DFT results

Calculations on layer-ordered wurtzite AlN with all dopants in every second basal plane (Mg on 12.5% and Hf on 12.5% of all cation sites) (no external stress, supercell composition Al₃₆Mg₆Hf₆N₄₈) with r2SCAN+rVV10 yield an Al effective coordination number of 3.9, an average first-shell bond length of Al of 1.904 Å, a Mg effective coordination number of 3.9, an average first-shell bond length of Mg of 2.025 Å, a Hf effective coordination number of 3.9 and an average first-shell bond length of Hf of 2.028 Å.
With r2SCAN+rVV10, we obtain for cubic (zinc blende) Al₀.₆₇Sc₀.₃₃N with 12.5 cation% substitutional Ca and compensating N vacancies (4.17% of N sites) (no applied stress, one SQS realization with cell contents Al₂₆Sc₁₆Ca₆N₄₆) an Al effective coordination number of 3.8, an average first-shell bond length of Al of 1.897 Å, a Sc effective coordination number of 3.9, an average first-shell bond length of Sc of 2.086 Å, a Ca effective coordination number of 3.5 and an average first-shell bond length of Ca of 2.297 Å.
Calculations on Y-substituted wurtzite Al₀.₆₇Sc₀.₃₃N (16.7% cation-site substitution) ((0001) layer biaxially strained by +2%, one Al₂₄Sc₁₆Y₈N₄₈ quasirandom cell, no configurational averaging) with r2SCAN+rVV10 yield an Al effective coordination number of 3.9, an average first-shell bond length of Al of 1.933 Å, a Sc effective coordination number of 4.2, an average first-shell bond length of Sc of 2.126 Å, an Y effective coordination number of 4.4 and an average first-shell bond length of Y of 2.261 Å.
Calculations on La-doped AlN in the planar-constrained layered hexagonal phase (16.7% cation substitution, dopants sequentially filling neighboring (0001) planes) (no external stress, supercell composition Al₄₀La₈N₄₈) with r2SCAN+rVV10 yield an Al effective coordination number of 4.2, an average first-shell bond length of Al of 1.969 Å, a La effective coordination number of 4.0, an average first-shell bond length of La of 2.249 Å, a N effective coordination number of 3.8 and an average first-shell bond length of N of 1.972 Å.
Calculations on wurtzite-structure AlN containing 16.7 at.% calcium and 16.7 at.% titanium relative to total cations ((0001) layer biaxially strained by +3%, one Al₃₂Ca₈Ti₈N₄₈ quasirandom cell, no configurational averaging) with r2SCAN+rVV10 yield an Al effective coordination number of 3.8, an average first-shell bond length of Al of 1.925 Å, a Ca effective coordination number of 4.3, an average first-shell bond length of Ca of 2.310 Å, a Ti effective coordination number of 3.8 and an average first-shell bond length of Ti of 1.943 Å.
Calculations on wurtzite-structure AlN containing 16.7 at.% calcium and 16.7 at.% hafnium relative to total cations ((0001) layer biaxially strained by 0%, one Al₃₂Ca₈Hf₈N₄₈ quasirandom cell, no configurational averaging) with r2SCAN+rVV10 yield an Al effective coordination number of 3.9, an average first-shell bond length of Al of 1.910 Å, a Ca effective coordination number of 4.0, an average first-shell bond length of Ca of 2.279 Å, a Hf effective coordination number of 4.0 and an average first-shell bond length of Hf of 2.047 Å.
With r2SCAN+rVV10, we obtain for wurtzite AlN with 25% Sc on the cation sublattice, the Sc atoms occupying only every other basal plane (no external stress, supercell composition Al₃₆Sc₁₂N₄₈) an Al effective coordination number of 4.0, an average first-shell bond length of Al of 1.909 Å, a Sc effective coordination number of 3.9, an average first-shell bond length of Sc of 2.045 Å, a N effective coordination number of 3.9 and an average first-shell bond length of N of 1.933 Å.
With r2SCAN+rVV10, we obtain for Al₀.₇₅Sc₀.₂₅N, layered hexagonal, buckling suppressed by constraint, Y dopant on 8.33% of cation sites (in-plane lattice fixed to that of wurtzite (0001) at +2% biaxial strain, one Al₃₂Sc₁₂Y₄N₄₈ special quasirandom structure) an Al effective coordination number of 3.9, an average first-shell bond length of Al of 1.912 Å, an Y effective coordination number of 4.7, an average first-shell bond length of Y of 2.187 Å, a Sc effective coordination number of 4.5 and an average first-shell bond length of Sc of 2.078 Å.